Computed values

- vacuum-separated HfO₂ (001) slab containing 6 cation planes and constructed from the antipolar orthorhombic structure (space group Pbca), indexing cell: 10.0 × 5.2 × 5.0 Å, surfaces: bare, defects per 52 Å² cell: 2 La_Hf and 1 V_O, dopant position: second cation layer: one-shot HSE06 on r²SCAN+rVV10 orbitals and geometries (remark: not checked against measurements; includes a lasting rearrangement of the host) energy to incorporate lanthanum from hexagonal La₂O₃ while expelling monoclinic HfO₂ 0.082 eV per La
- a free-standing (111) film of 6 cation layers cut from polar orthorhombic (Pca21) Hf0.5Zr0.5O2, polar axis c, Hf and Zr in alternate planes, 1×2 cell, with 2 × (OH⁻ added on the positive face and H⁺ added on the negative face), doped with 2 La for Hf and 1 O vacancy per 91 Å² cell, dopants in the outermost cation layer at the polarization's positive face: LDA on r²SCAN+rVV10 geometries (remark: not checked against measurements; includes a lasting rearrangement of the host) energy to incorporate lanthanum from hexagonal La₂O₃ while expelling monoclinic HfO₂ -1.701 eV per La
- free-standing ZrO₂ slab (parent phase: monoclinic P21/c, orientation: (-111), cation layers: 6), bare faces, La/F codoping (1 La replacing Zr, 1 F replacing O) per 44 Å², in the outermost cation layer: r²SCAN on r²SCAN+rVV10 geometries (remark: not checked against measurements) ΔE_sol for host + hexagonal La₂O₃ + HF → La-doped host + monoclinic ZrO₂ + H₂O -2.321 eV per La, vacuum-level offset of the doped film minus that of the undoped film (dopant-side face relative to the opposite face) -0.77 eV
- free-standing (101)-oriented anatase TiO₂ film (I41/amd, 6 cation layers thick), La-doped on Ti sites in a 2×1 cell, 2 La and 1 O vacancy per 39 Å² cell, bare, dopants in the outermost cation layer: r²SCAN on r²SCAN+rVV10 geometries (remark: not checked against measurements) solution energy (taking up hexagonal La2O3 and giving off rutile TiO2) 0.322 eV per La, vacuum-level offset of the doped film minus that of the undoped film (dopant-side face relative to the opposite face) -1.05 eV
- 6-cation-layer free-standing (10-10) slab of hexagonal wurtzite AlN (P63mc), 3x2 cell, bare film, La-doped at 1 Al sites, cell area 92 Å², dopants in the 2nd cation layer: one-shot HSE06 on r²SCAN+rVV10 orbitals and geometries (remark: not checked against measurements) solution energy (taking up rock-salt LaN and giving off wurtzite AlN) 2.159 eV per La